Calculated properties

Compound, Symmetry, System, Theory, Remark, Result, expt.
monoclinic W2BiLiO8, P2/c, (010) face, r2SCAN meta-GGA, -, surface energy 0.2 J/m², -
tetragonal BeGeP2, I-42d, -, "derived from HSE06, and from the study of doping limits (r2SCAN, against HSE06's band edges)", -, span between the two doping limits 1.97 eV, -
orthorhombic NbTiGdO6, Pna2_1, -, r2SCAN meta-GGA, -, shear modulus 78 GPa; Young's modulus 201 GPa, -
hexagonal V2Zr3Si3C, P6_3/mcm, -, r2SCAN meta-GGA, -, largest atomic moment 1.10 μB; magnetisation 0.00 T; size of the spin polarisation at Fermi level 0.00 %; lead of parallel spins over the best other order -18 meV per magnetic atom, -
triclinic Sn9Sb6OSe2, P1, -, r2SCAN meta-GGA, -, shear modulus 12 GPa; Young's modulus 32 GPa, -
orthorhombic NiYGe2, Cmcm, (131) face, "PET-MAD, on structures that it relaxed and DFT didn't", "on (131), next to Ni and Y", "energy of H2's fragments side by side by a learned potential, which relaxed the structures -0.52 eV", -
orthorhombic Cu3La2Sr4Ba6O6N6, Fmmm, -, DFT (PBEsol), -, shear modulus 36 GPa; Young's modulus 93 GPa, -
Si5C5H2, P3m1, -, r2SCAN+rVV10, -, formation energy -0.3 eV per atom, -
La3Mg3HfTaO12, Ia-3, -, HSE06 hybrid DFT, -, calculated band gap 6.0 eV, -
orthorhombic BiCdAgNd5, Fmmm, -, DFT (PBEsol), -, bulk modulus 51 GPa, -
CaPd2Ga, Fm-3m, (110) surface, r2SCAN meta-GGA, -, work function 3.1 eV, -
tetragonal Hf2GaMg2Lu3O12, I4_1/acd, -, r2SCAN meta-GGA, -, magnetic moment 0.0 μB per atom, -
cubic SrF2, Fm-3m, -, r2SCAN meta-GGA, -, bulk modulus 74 GPa, "bulk modulus = 70 GPa (cubic, polycrystal, 293 K)"
V2Mo2O7, P-1, -, r2SCAN meta-GGA, -, volume 10 Å³ per atom, -
trigonal Sn6NbZr3Y6, P312, (2-1-12) face, r2SCAN meta-GGA, -, work function 3.6 eV, -
rhombohedral SrCs2P2O6, R-3m, -, r2SCAN meta-GGA, -, density 4.37 g/cm³; energy above competing phases 0 meV/atom; cohesive energy 5.08 eV/atom, -